{"compound": "C2TiV", "space_group": "Imma", "method": "DFT-PBE", "density of electronic states g(E) within roughly 0.4 eV on either side of the Fermi level [states/eV per atom]": 0.421, "energy relative to the ordered R-3m structure [meV atom⁻¹]": 11.57}
{"compound": "AlAs4B3", "space_group": "Imm2", "method": "r2SCAN+D3(BJ)", "remark": "doubtful: the average over energy may be far from the value at the Fermi level itself, and can even change the other way", "density of electronic states g(E) within roughly 0.4 eV on either side of the Fermi level [states/eV per atom]": 0.138}
{"compound": "N2WZr", "space_group": "P-6", "system": "biaxially strained by -2% in the (0001) plane", "method": "DFT-r2SCAN", "density of electronic states g(E) within roughly 0.4 eV on either side of the Fermi level [states/eV per atom]": 0.146, "E_strain [meV atom⁻¹]": 19.16, "mean in-plane stress (negative in compression) [GPa]": -12.91}
{"compound": "MoS8Sn3", "space_group": "R-3m", "system": "biaxially strained by -1.2% in the (0001) plane", "method": "DFT-PBE", "density of electronic states g(E) within roughly 0.4 eV on either side of the Fermi level [states/eV per atom]": 0.484, "E_strain [meV atom⁻¹]": 1.690, "mean in-plane stress (negative in compression) [GPa]": -0.855}
{"compound": "Ge6Ta3V7", "space_group": "P-62m", "system": "biaxially strained by +3% in the (10-10) plane", "method": "DFT-PBE", "density of electronic states g(E) within roughly 0.4 eV on either side of the Fermi level [states/eV per atom]": 0.778, "E_strain [meV atom⁻¹]": 27.82, "mean in-plane stress (negative in compression) [GPa]": 9.123}
{"compound": "C6Si5Ta", "space_group": "P31m", "method": "DFT-r2SCAN", "remark": "doubtful", "density of electronic states g(E) within roughly 0.4 eV on either side of the Fermi level [states/eV per atom]": 0.249}
{"compound": "Mo2NbS8W", "space_group": "Pmm2", "system": "+2.4% strain along [100], no Poisson relaxation", "method": "GFN1-xTB (tight binding)", "density of electronic states g(E) within roughly 0.4 eV on either side of the Fermi level [states/eV per atom]": 0.392, "E_strain [meV atom⁻¹]": 4.744, "stress along the uniaxial loading direction (positive for tension) [GPa]": 3.350}
{"compound": "Pt10Tl2AsP", "space_group": "Pmmm", "system": "-2.4% uniaxial strain along [100], other dimensions held", "method": "revPBE", "density of electronic states g(E) within roughly 0.4 eV on either side of the Fermi level [states/eV per atom]": 0.236}
{"compound": "Al3GaSc2Si4Ta2", "space_group": "C2", "system": "biaxially strained by -3% in the (001) plane", "method": "DFT-PBEsol", "density of electronic states g(E) within roughly 0.4 eV on either side of the Fermi level [states/eV per atom]": 0.651}
{"compound": "HfZr3N4", "space_group": "C2/m", "system": "+2.4% uniaxial strain along [100], other dimensions held", "method": "vdW-DF-cx", "density of electronic states g(E) within roughly 0.4 eV on either side of the Fermi level [states/eV per atom]": 0.320}
{"compound": "Ta2NbCo9", "space_group": "P4/mmm", "system": "at 5 GPa", "method": "DFT-PBE", "density of electronic states g(E) within roughly 0.4 eV on either side of the Fermi level [states/eV per atom]": 1.052}
{"compound": "CaCdZn10", "space_group": "P6/mmm", "method": "DFT (LDA)", "density of electronic states g(E) within roughly 0.4 eV on either side of the Fermi level [states/eV per atom]": 0.318}
{"compound": "Hf3WGe3Si5", "space_group": "P2", "method": "r2SCAN+rVV10", "density of electronic states g(E) within roughly 0.4 eV on either side of the Fermi level [states/eV per atom]": 0.259}
{"compound": "CoNiRu", "space_group": "P3m1", "system": "with the lattice vectors of RuIrCo", "method": "DFT-PBEsol", "remark": "doubtful", "density of electronic states g(E) within roughly 0.4 eV on either side of the Fermi level [states/eV per atom]": 1.451, "largest atomic spin magnetic moment [μB]": 1.803}
{"compound": "MgCo6Ge3Si3", "space_group": "P-6m2", "method": "DFT-PBE", "density of electronic states g(E) within roughly 0.4 eV on either side of the Fermi level [states/eV per atom]": 0.533}
{"compound": "C2GePb3", "space_group": "P3m1", "system": "pressure: 2 GPa", "method": "DFT (LDA)", "density of electronic states g(E) within roughly 0.4 eV on either side of the Fermi level [states/eV per atom]": 0.243}
{"compound": "Pt2Si3V", "space_group": "Pmc2_1", "method": "LAK", "density of electronic states g(E) within roughly 0.4 eV on either side of the Fermi level [states/eV per atom]": 0.317}
{"compound": "CdCoTe2", "space_group": "Cm", "system": "with the lattice vectors of CdMnTe2", "method": "DFT-PBEsol", "density of electronic states g(E) within roughly 0.4 eV on either side of the Fermi level [states/eV per atom]": 0.765, "largest atomic spin magnetic moment [μB]": 2.014}
{"compound": "SSeV", "space_group": "P-6m2", "method": "PBE+D3(BJ)", "density of electronic states g(E) within roughly 0.4 eV on either side of the Fermi level [states/eV per atom]": 0.496, "spin polarization near the Fermi level [%]": -13.83, "largest atomic spin magnetic moment [μB]": 0.690}
{"compound": "HfZrMo4N6", "space_group": "P312", "system": "-1% biaxial strain in the (0001) plane", "method": "DFT-r2SCAN", "density of electronic states g(E) within roughly 0.4 eV on either side of the Fermi level [states/eV per atom]": 0.295, "E_strain [meV atom⁻¹]": 4.163, "mean in-plane stress (negative in compression) [GPa]": -6.393}
{"compound": "La2Pd2ZnSn", "space_group": "Pc", "system": "+1.2% biaxial strain in the (100) plane", "method": "RPBE", "density of electronic states g(E) within roughly 0.4 eV on either side of the Fermi level [states/eV per atom]": 0.674}
{"compound": "Al8Cu2Ni5Rh", "space_group": "Cmmm", "method": "DFT-PBEsol", "density of electronic states g(E) within roughly 0.4 eV on either side of the Fermi level [states/eV per atom]": 0.364}
{"compound": "Co2NiRuSi8", "space_group": "P2/m", "system": "biaxially strained by -2.4% in the (100) plane", "method": "DFT-r2SCAN", "density of electronic states g(E) within roughly 0.4 eV on either side of the Fermi level [states/eV per atom]": 0.326}
{"compound": "Ir3O8Ti", "space_group": "P2/m", "method": "DFT-r2SCAN", "density of electronic states g(E) within roughly 0.4 eV on either side of the Fermi level [states/eV per atom]": 0.392}
{"compound": "Al8YZn4", "space_group": "I4/mmm", "method": "DFT-PBE", "density of electronic states g(E) within roughly 0.4 eV on either side of the Fermi level [states/eV per atom]": 0.440}
{"compound": "CoAgSb4", "space_group": "P21/c", "method": "vdW-DF-cx", "density of electronic states g(E) within roughly 0.4 eV on either side of the Fermi level [states/eV per atom]": 0.543}
{"compound": "Fe5Si3", "space_group": "P63/mcm", "system": "-1% biaxial strain in the (0001) plane", "method": "PW91", "density of electronic states g(E) within roughly 0.4 eV on either side of the Fermi level [states/eV per atom]": 0.920, "spin polarization near the Fermi level [%]": -33.43, "largest atomic spin magnetic moment [μB]": 1.670, "observed": "unstrained Fe5Si3 (Mn5Si3 type, P63/mcm): ordered moment = 1.05 μB (for Fe, one of two inequivalent Fe sites)"}
{"compound": "Al5Ir", "space_group": "R-3c", "system": "biaxially strained by -1.6% in the (0001) plane", "method": "RPBE", "density of electronic states g(E) within roughly 0.4 eV on either side of the Fermi level [states/eV per atom]": 0.392, "E_strain [meV atom⁻¹]": 6.490, "mean in-plane stress (negative in compression) [GPa]": -4.518}
{"compound": "MnFe2Ni9", "space_group": "P4/mmm", "system": "+1% biaxial strain in the (001) plane, other dimensions held", "method": "DFT-PBE", "density of electronic states g(E) within roughly 0.4 eV on either side of the Fermi level [states/eV per atom]": 0.814, "spin polarization near the Fermi level [%]": -36.35, "largest atomic spin magnetic moment [μB]": 3.218}
{"compound": "γ-pentatantalum trisilicide", "method": "WC", "remark": "doubtful: the average over energy may be far from the value at the Fermi level itself, and can even change the other way", "density of electronic states g(E) within roughly 0.4 eV on either side of the Fermi level [states/eV per atom]": 0.634}
{"compound": "Al3C5Hf3", "space_group": "P6_3/mmc", "system": "biaxially strained by +0.5% in the (0001) plane", "method": "DFT-r2SCAN", "density of electronic states g(E) within roughly 0.4 eV on either side of the Fermi level [states/eV per atom]": 0.076}
{"compound": "MoN2W", "space_group": "P3m1", "system": "biaxially strained by +1% in the (10-10) plane", "method": "DFT-r2SCAN", "density of electronic states g(E) within roughly 0.4 eV on either side of the Fermi level [states/eV per atom]": 0.456}